DFT results

According to PBE0-D3(BJ)//ωB97X-D3(BJ), the gas-phase dissociation Ru(dmae)2 → Ru(dmae) + dmae (dmae: 2-dimethylaminoethoxo) (remark: not checked against measurements; a ground state's spin is unsure) has a bond dissociation energy D_0 of 4.99 eV.
According to transition-state theory on r²SCAN+rVV10, the reaction Mo(C6H6)(C6H6·H)* + H2 → Mo(C6H6·H)(H2)* + C6H6 (with further changes of bonds, with the co-reactant's H-H bond parted) on amorphous SiO2 with 4.1 OH per nm², carrying the product of O-H* + Mo(C6H6)2 → O-Mo(C6H6)(C6H6·H)* (1.45 nm² cell, gas at 10 Pa) (remark: not checked against measurements; a lower path may exist; from a constrained structure, not a true saddle; one patch of a glass that a learned potential made; other bonds change too; the precursor's own reaction is doubtful; the slab has a lower form; with estimated vibrations) has a log10 of the net rate per site in s⁻¹ at 150 °C, ignoring competing reactions of -10.0, a log10 of the net rate per site in s⁻¹ at 250 °C, ignoring competing reactions of -7.4, a log10 of the net rate per site in s⁻¹ at 350 °C, ignoring competing reactions of -5.6 and a log10 of the net rate per site in s⁻¹ at 450 °C, ignoring competing reactions of -4.4.
At the a collision-limit estimate on PBE0-D3(BJ) with Lindemann falloff level, the gas-phase reaction NO → N + O (remark: not checked against measurements) shows a log10 of an upper bound on the rate constant in s⁻¹ at 300 °C, in 100 Pa of N<sub>2</sub> of -50.4.
At the DFT (r2SCAN) level, Lu-doped layered hexagonal AlN (33.3% of cation sites, layers held flat) (clamped to the wurtzite phase's (0001) plane at -1% biaxial strain, one quasi-random Al32Lu16N48 cell) (remark: not checked against measurements) shows a lattice parameter a of 3.283 Å and a c lattice parameter of 4.819 Å.
At the ωB97M-V//r²SCAN+rVV10 level, the reaction Mo(cht)(CO)3 → Mo(cht)(CO)2* + CO (Mo(cht)(CO)3 = tricarbonyl(cycloheptatriene)molybdenum) at a full inhibitor layer of acetylacetone (enol) (bound by Hacac + OH* → C5H7O2* + H2O; 3.6 per nm²) on amorphous Al<sub>2</sub>O<sub>3</sub> with 7.2 OH/nm² (1.11 nm² cell) (remark: not checked against measurements; a surface atom is drawn up, over an unknown barrier; an unconfirmed saddle; one patch of a glass that a learned potential made; the slab has a lower form) shows an apparent barrier (transition state vs. separated reactants) of 1.73 eV, an activation barrier from the adsorbed state of 2.50 eV and a shift of the transition-state energy by the inhibitor, inhibited less uninhibited surface, each at its best site of 1.55 eV.
According to HSE06 on r²SCAN geometries, a Ga atom (neighbours O at 1.81, 1.87 and 1.87 Å; H at 1.61 Å; nearest metal Zn at 3.03 Å; 1.61 Å from the defect) at an O vacancy holding one H (charge -1; as H on metal; the missing O was bonded to 2 Ga and 1 Zn; nearest metals Zn at 1.7 Å, Ga at 1.7 Å, Ga at 2.9 Å, Ga at 3.5 Å and In at 3.8 Å) in low-density a-InGaZnO<sub>4</sub> (ρ = 4.75 g/cm³) (remark: such values missed their lab check; a learned potential made the glass; metals trap two of the electrons, and in HSE06 such forms are almost never as stable as charge +1) has a ⁷¹Ga quadrupolar coupling constant C_Q of 11.0 MHz and a η<sub>Q</sub> of 0.88.
At the B2GP-PLYP-D3(BJ)//ωB97X-D3(BJ) level, the reaction ZrCl<sub>3</sub>(NSi<sub>2</sub>H<sub>6</sub>)(g) + e⁻ → ZrCl<sub>2</sub>(NSi<sub>2</sub>H<sub>6</sub>)⁺(g, rearranged) + Cl⁻(g) + e⁻ (remark: not checked against measurements) shows a thermodynamic energy threshold E<sub>thr</sub> at 0 K of 7.88 eV.
According to RPBE//rev-vdW-DF2, the reaction cyclo[CH2CH2CH2CH2CH2CH2]* → cyclo[CH2CH2CH2CH2CH2CH]* + H* on N/Ti-terminated TiN(100) (remark: not checked against measurements) has a reaction energy at infinite separation of the adsorbed species of 1.26 eV.
According to r²SCAN ΔSCF on r²SCAN+rVV10 geometries, a surface Hf atom (bonded to 6 O, and to O of the adsorbate; 3.2 Å below the adsorbate-free surface's top heavy atom) beside intact adsorbed AlMe2(OiPr) on amorphous HfO<sub>2</sub> with 6.7 OH groups/nm² (coverage 0.84 per nm²) (remark: its lab check passed, but had no case like this; one small patch, and a learned potential made the glass; less sure for a transition metal in a compound) has an E<sub>B</sub>(Hf 4f7/2) − E<sub>B</sub>(substrate Hf 4f7/2) of 0.33 eV, an initial-state Hf 4f7/2 chemical shift referenced to the substrate signal of 0.27 eV and a Hf 4f7/2 XPS shift due to final-state effects, measured from the substrate's own peak of 0.06 eV.
According to DD-PBE0 on HSE06 geometries, a tantalum interstitial (Ta<sub>i</sub>) in beta-silicon nitride [P6<sub>3</sub>/m] (charge +3, spin 1, about S6 symmetry, nucleus: Si with 4 N at 1.69 to 1.78 Å, 2.86 Å from the atom with the most spin, mean of 6 alike) has an integrated spin magnetization in the atom's Voronoi volume of 0.017 electrons.
According to LAK on r²SCAN geometries, an In atom (bonded to 4 O at 1.99 to 2.09 Å) in amorphous In-Ga-Zn oxide (In:Ga:Zn = 2:1:1) (defect-free, quenched sample 5) (remark: such values missed their lab check, which had only other elements; a learned potential made the glass) has a ¹¹⁵In quadrupolar coupling constant C_Q of -203 MHz.
At the LAK on r²SCAN+rVV10 geometries level, 2H-MoSe2 (P63/mmc) with V on 12.5% of the Mo sites (2.0×10²¹ cm⁻³) (bulk layered crystal, periodic array of neutral dopants, at the undoped r2SCAN+rVV10 lattice, no spin-orbit coupling) (remark: the same calculation in HSE06 missed its lab check; the sampled k-points may miss some valleys) shows an optical effective mass m*<sub>opt</sub> of the dopant-free host with as many holes and a uniform neutralizing background of 1.07 m_e and an unscreened plasma energy of the pristine host with as many holes and a uniform compensating background charge of 1.61 eV.
At the r²SCAN+rVV10 level, the reaction SiH3(g) + H* → SiH4(g) (abstraction by a radical) at a surface Si atom at a step's edge on H-covered 4H-SiC(000-1) with bilayer steps (2.62 nm² cell) shows a ΔE<sub>ZPE</sub> of the intrinsic activation barrier (adsorbed state → TS) of -0.09 eV, a ΔE<sub>ZPE</sub> of the TS with respect to the separated reactants of -0.08 eV, a zero-point correction to E<sub>ads</sub> before reaction of 0.01 eV and a change in zero-point energy from the separated reactants to the separated products of 0.03 eV.
At the scalar-relativistic LDA level, an isolated pair of neutral B and Ti atoms (lowest electronic state found, head-on collision, by centre-of-mass energy) (remark: not checked against measurements) shows a distance of closest approach at 1 eV of 1.282 Å, a distance of closest approach at 3 eV of 1.212 Å, a distance of closest approach at 10 eV of 1.069 Å, a distance of closest approach at 30 eV of 0.897 Å, a distance of closest approach at 100 eV of 0.693 Å and a distance of closest approach at 300 eV of 0.4929 Å.
At the r²SCAN+rVV10 level, (2,4-dimethylpentadienyl)(ethylcyclopentadienyl)ruthenium adsorbed on bare Cu2O(111) (coverage 0.81 per nm², intact) (remark: not checked against measurements; the surface is metastable, as it has a lower form) shows an E<sub>ads</sub> (negative for stable adsorption) of -1.74 eV.
According to hybrid DFT (HSE06), W substituting for In, with extra H, close to the interface of amorphous Al<sub>2</sub>O<sub>3</sub> with bixbyite-type In<sub>2</sub>O<sub>3</sub>(001) (3.7 Å into the bixbyite In2O3 from interface 1) (remark: one site in one model; the passivant doesn't stay bonded at the defect; not checked against measurements) has a passivation reaction energy with respect to H<sub>2</sub> molecules, with the Fermi level at midgap of bixbyite In<sub>2</sub>O<sub>3</sub> (negative = exothermic) of -0.72 eV.
According to LAK on r²SCAN geometries, InGaZnO<sub>4</sub>:W (R3m, 11.1% substitution on the Ga site, [W] = 1.4×10²¹ cm⁻³) (crystal with Ga and Zn in separate layers, periodic array of neutral dopants, at the undoped r2SCAN lattice, site symmetry m, no spin-orbit coupling) (remark: not checked against measurements; another form is close in energy, and other methods may prefer it) has a dopant-induced VB edge shift (host-core reference) of -0.061 eV, a remaining spectral weight at the top of the valence band of 95 %, a fraction of the valence band edge state on tungsten of 0.5 %, a VBM spin splitting (minority − majority) of 0.020 eV, a CBM shift upon doping, with host-core alignment of 0.028 eV and an unfolded spectral weight of the conduction band minimum of 98 %.
According to DFT (r2SCAN), a Zn atom (bonded to 4 O; 3.80 Å from the defect) at interstitial H (charge +1; as a hydroxyl; nearest metals Zn at 2.4 Å, Ga at 2.5 Å, Zn at 2.6 Å, Zn at 2.8 Å and Zn at 2.9 Å) in amorphous multicomponent oxide with In, Ga and Zn cations in a mole ratio of 1:3:6 (remark: not checked against measurements; a learned potential made the glass; without the cell's charged background, about 0.2 eV higher per unit of positive charge; with the core hole its sign may differ) has a Zn 1s BE shift (initial state only) vs. mean Zn BE of the defect-free film of -0.11 eV and a ΔE<sub>B</sub>(Zn 1s, initial state) with respect to the same site in the defect-free cell of -0.04 eV.
At the hybrid DFT (HSE06) level, Mo<sub>6</sub>SbS<sub>8</sub> [R-3] (r2SCAN structure) shows a G/A (ballistic) across (0001) of 0.235 ×10¹⁵ S/m², a G/A (ballistic) across (10-10) of 0.124 ×10¹⁵ S/m², a G/A (ballistic) across (11-20) of 0.122 ×10¹⁵ S/m² and a G/A (ballistic) across (10-11) of 0.169 ×10¹⁵ S/m².
At the DFT (r2SCAN) level, wurtzite AlN co-doped with Mg (16.7% of cation sites) and Hf (16.7% of cation sites) ((0001) film at -3% biaxial strain, one quasi-random Al32Mg8Hf8N48 cell) (remark: the same calculation in r2SCAN+rVV10 missed its lab check) shows a kt² of 6.5 %.
According to ωB97M-V//ωB97X-D3(BJ), the gas-phase dissociation HfCp2F⁺ → HfCp2 + F⁺ (remark: not checked against measurements; a ground state's spin is unsure) has a dissociation energy (T = 0 K) of 18.53 eV.
According to CCSD(T)//ωB97X-D3(BJ), the reaction NiCl<sub>2</sub>(g) + e⁻ → NiCl⁺(g) + Cl⁻(g) + e⁻ (remark: not checked against measurements) has a thermodynamic energy threshold E<sub>thr</sub> at 0 K of 9.57 eV.
According to ωB97M-V//PBE0-D3(BJ), the gas-phase reaction Co(SiCl3)(CO)4 → Co(SiCl3)(CO)3 + CO (remark: this method missed its lab check; a ground state's spin is unsure) has a bond-breaking enthalpy at 298 K of 138.3 kJ mol⁻¹, a ΔG<sub>rxn</sub> at 298 K and 1 bar of 88 kJ mol⁻¹, a ΔG<sub>rxn</sub> at 500 K and 1 bar of 53 kJ mol⁻¹ and a ΔG<sub>rxn</sub> at 700 K and 1 bar of 19 kJ mol⁻¹.
At the ωB97X-D3(BJ) level, the complex of IrClF5 with AlCl2F formed when IrF6 and AlCl3 exchange ligands in the gas phase (spin multiplicity 4) shows an interatomic distance R(Ir-F) for the bond cleaved during the reaction of 3.96 Å, a Mayer bond index of the Ir-F bond that the reaction cleaves of 0.00, an interatomic distance R(Al-Cl) for the bond cleaved during the reaction of 3.67 Å, a Mayer bond index of the Al-Cl bond that the reaction cleaves of 0.00, a r_Ir–Cl (bond formed during the reaction) of 2.18 Å and a bond order (Mayer) of the Ir–Cl bond formed on going from reactants to products of 1.19.
At the r²SCAN with semicore states level, a Zn atom (bonded to 4 O at 1.94 to 2.00 Å) in amorphous ternary oxide containing indium and zinc in a mole ratio of 1 to 3 (defect-free, quenched sample 3) (remark: such values missed their lab check; a learned potential made the glass) shows a ⁶⁷Zn quadrupolar coupling constant C_Q of 17.9 MHz.
At the r²SCAN+rVV10 level, the reaction SiH4(g) + Cl* → H* + SiH3Cl(g) (exchange with a surface group; the two bonds swap partners) at a surface Si atom on Cl-covered pseudomorphic Si<sub>0.75</sub>Ge<sub>0.25</sub>(001)-2×1 with the in-plane lattice of Si, film strain −1.0% (2.36 nm² cell) (remark: not checked against measurements; includes a rearrangement after desorption; one random arrangement of the alloy) shows an overall reaction barrier, maximum energy rise from any state to a subsequent state, including product desorption of 1.53 eV.
At the rev-vdW-DF2 level, a single Br dopant replacing a host atom 3.7 Å under the Rh(100) surface shows a signed vertical distance of Br above the clean slab's top atoms of -3.51 Å, an off-center displacement of Br of 0.22 Å, a nearest Br–Rh separation of 2.63 Å, an atoms-in-molecules (AIM) charge of bromine of -0.10 e and a largest atomic displacement in the host lattice of 0.10 Å.
At the ωB97M-V/SMD//B3LYP-D4 level, the aqueous cleavage of the Ge-O bond of Ge(GeH3)3-OGeH3 (a cluster model of germanium's native oxide) by OH⁻ (3 further explicit waters, etchant at 1 mol/L, associative path) (remark: this method missed its lab check) shows an electronic energy change on forming the reactant complex from the isolated reactants of -38.7 kJ mol⁻¹, an electronic energy change from the isolated reactants to the first TS (germanium–oxygen bond formation and hydrogen transfer) of -25.4 kJ mol⁻¹, an adduct-intermediate electronic energy measured from the reactants at infinite separation of -40.7 kJ mol⁻¹ and a product complex (PC) electronic energy relative to infinitely separated reactants of -48.7 kJ mol⁻¹.
According to RPBE + dilute-defect thermodynamics with r²SCAN vibrations, Pd vacancy in Pd2Si [P-62m] (site of multiplicity 3 and symmetry m2m, lowest such form found) (remark: the same calculation in r2SCAN missed its lab check on diffusion in compounds; the vibrations may not be converged with the k-points; the crystal distorts easily, so it may depend on the cell; may be far off, as the crystal is nearly unstable) has a log10 of the equilibrium defect concentration per lattice site at 400 °C in the stoichiometric crystal of -8.1, a log10 of the equilibrium defect site fraction (per lattice site) at 400 °C, 0.2 at.% Pd excess of -10.7 and a log10 of the equilibrium defect site fraction (per lattice site) at 400 °C, 0.2 at.% Si excess of -5.1.
According to PBE0-D3(BJ), the gas-phase reaction Ta(CH3)3Cl2 → Ta(CH3)Cl2 + C2H6 (remark: not checked against measurements; a ground state's spin is unsure) has a reaction enthalpy at 298 K of 168.2 kJ mol⁻¹ and a ΔrS at 298 K, 1 bar of 161 J/(mol K).
According to B2GP-PLYP-D3(BJ)//ωB97X-D3(BJ), gaseous VCp2⁺ (triplet, cation of: bis(cyclopentadienyl)vanadium) (remark: the singlet is spin-contaminated, so the true gap is probably about twice this) has a ΔE(triplet → singlet) excluding zero-point energy of 0.34 eV.
At the scalar-relativistic ωB97M-V level, a neutral Mg atom interacting with a neutral La atom in vacuum (lowest electronic state found, head-on collision, by centre-of-mass energy) (remark: not checked against measurements) shows a distance of closest approach at 1000 eV of 0.539 Å and a distance of closest approach at 3000 eV of 0.3624 Å.